{"formula": "ZnPtH6", "sg": "R-3", "xc": "DFT-r2SCAN", "volume per atom [Å3/atom]": 8.5}
{"formula": "LuSbI6", "sg": "C2", "case": "(001)-plane biaxial strain: +2%", "xc": "rVV10", "min. optical phonon freq. at Γ (imag. as negative) [cm^-1]": 31.87}
{"formula": "Zn2Al2O5", "sg": "Ima2", "xc": "DFT-PBEsol", "remark": "doubtful", "m_h* (harmonic average over directions) [m₀]": 1.815}
{"formula": "ordered Mg0.5Zn0.5O", "sg": "Cmmm", "case": "(001)-plane biaxial strain: -0.5%", "xc": "PBEsol+D3(BJ)+U", "volume per atom [Å3/atom]": 11.7}
{"formula": "Cu2InGaO4", "sg": "Pmma", "xc": "DFT-r2SCAN", "volume per atom [Å3/atom]": 12.3}
{"formula": "B2PSb", "sg": "R3m", "xc": "DFT-r2SCAN", "calculated electronic band gap [eV]": 0.52}
{"formula": "PbZn3S2Se2", "sg": "Pm", "case": "lattice fixed to that of HgZn3S2Se2", "xc": "PET-MAD-S 1.6 (machine-learned potential)", "min. optical phonon freq. at Γ (imag. as negative) [cm^-1]": 33.48}
{"formula": "Hf4TeSe3", "sg": "C2", "xc": "DFT-PBEsol", "polycrystalline shear wave velocity [km/s]": 2.523, "Debye characteristic temperature from elastic data [K]": 308.7}
{"formula": "CaMnRhP2", "sg": "I-4m2", "case": "+1% axial strain along [100] at fixed cross-section", "xc": "DFT-r2SCAN", "remark": "without LO-TO splitting", "highest-frequency Γ mode without LO–TO splitting [cm^-1]": 389}
{"formula": "Sc4Ga2N", "sg": "I4/mmm", "xc": "vdW-DF2", "volume per atom [Å3/atom]": 19.7}
{"formula": "Ga2Ge", "sg": "C2/m", "xc": "PET-OMAD-S (machine-learned potential)", "remark": "doubtful: the cells may differ in a second way, such as a distortion that only some of them made, so their differences needn't come from the stated change", "ΔH_f [eV per atom]": 0.10}
{"formula": "SnMgSe2", "sg": "P63mc", "case": "uniaxial strain ε = +1.6% along [1-100]", "xc": "r²SCAN+rVV10", "average transverse strain [%]": -0.575}
{"formula": "SrPbP", "sg": "P4/nmm", "case": "under 4.5 GPa pressure", "xc": "DFT-PBEsol", "volume per atom [Å3/atom]": 26.6}
{"formula": "CaSiF6 (calcium fluosilicate)", "sg": "Fm-3m", "xc": "DFT-HSE06", "volume per atom [Å3/atom]": 15.4}
{"formula": "K2YTlI6", "sg": "R3", "xc": "PET-OMAD-S (machine-learned potential)", "ΔH_f [eV per atom]": -1.40}
{"formula": "WCu2Al", "sg": "P4/mmm", "xc": "DFT-PBEsol", "volume per atom [Å3/atom]": 13.0}